Calculated properties

HSE06 on r2SCAN+rVV10 geometries predicts that Ba-doped antipolar orthorhombic Pbca Hf₀.₅Zr₀.₅O₂ with 9.38% Ba on the cation sites and 4.69% charge-compensating O vacancies on the O sites (0 GPa, Zr₁₅Hf₁₄Ba₃O₆₁ quasirandom supercell, single configuration) (remark: not checked against measurements) has a calculated bandgap (counting any defect levels) of 5.21 eV.
r2SCAN predicts that a Ga atom (neighbours O at 1.84, 1.85 and 1.86 Å; H at 1.59 Å; nearest metal Zn at 2.88 Å; 1.59 Å from the defect) at an O vacancy holding one H (charge -1; as H on metal; the missing O was bonded to 1 In and 2 Ga; nearest metals Ga at 1.6 Å, Ga at 1.8 Å, In at 2.3 Å, Zn at 3.2 Å and Zn at 3.2 Å) in amorphous InGaZnO4 of low density (4.75 g/cm³) (remark: such values missed their lab check; a learned potential made the glass; metals trap two of the electrons, and in HSE06 such forms are almost never as stable as charge +1) has a ⁷¹Ga quadrupole coupling constant (C_Q) of 12.9 MHz and a quadrupole asymmetry parameter η of 0.26.